Computed values

r2SCAN+U predicts that ZnNiMn2O6 in R3 has a formation energy of -1.74 eV/atom.
r2SCAN gives Ba₂GeS₄ in Pnma a formation energy of -1.70 eV/atom.
r2SCAN predicts that LiInO2 in Pna21 has a formation energy of -1.87 eV/atom.
r2SCAN+U predicts that TaV₃O₁₀ in Pc has a formation energy of -2.48 eV/atom.
r2SCAN gives monoclinic nickel diphosphide a formation energy of -0.42 eV/atom. Measurements on NiP2 (C2/c) find a formation enthalpy of -129.3 kJ/mol, or -0.4467 eV/atom (298 K, relative to white phosphorus).
r2SCAN predicts that CrV₇O₁₂ in R3 has a formation energy of -2.62 eV/atom.
HSE06 gives BeB₂S₄ in I4̄ a formation energy of -0.65 eV/atom.
r2SCAN+rVV10 predicts that CsRbKSb in F4̄3m has a formation energy of -0.58 eV/atom.